Simulation summary

Calculations on the reaction Si-N + NH3 → Si-NH2 + H-N of one molecule with one Si-N bond in hydrogenated amorphous silicon carbonitride (a-SiCN:H, 39 at.% H, Si36N22C28H54 cell) (at one 1.72 Å bond picked as typical, with the attacked Si bonded to 3 N and 1 C, and the leaving N to 1 H and 2 Si at angles of 118° and 128° to the bond, with the molecule beside it, before it reacts) with r2SCAN+rVV10 (remark: the glass is a bond-switching model) yield an atoms-in-molecules (AIM) charge on the Si undergoing attack of 3.05 e, a partial charge (Bader) on the leaving N of -1.97 e, a net Bader charge on the reacting molecule's N of -1.18 e and a net Bader charge on the transferring H of 0.40 e.
With r2SCAN+rVV10, we obtain for the reaction Si-O + NH3 → Si-NH2 + H-O of one molecule with one Si-O bond in organosilicate glass (SiCOH) with two methyl groups to three Si (modelled as Si27C18O45H54) (at one 1.63 Å bond picked as typical, with the attacked Si bonded to 3 O and 1 C, and the leaving O to 2 Si at an angle of 148° to the bond, at the transition state) (remark: the glass is a bond-switching model) an atoms-in-molecules (AIM) charge on the Si undergoing attack of 3.13 e, a partial charge (Bader) on the leaving O of -1.56 e, a net Bader charge on the reacting molecule's N of -1.45 e and a net Bader charge on the transferring H of 0.56 e.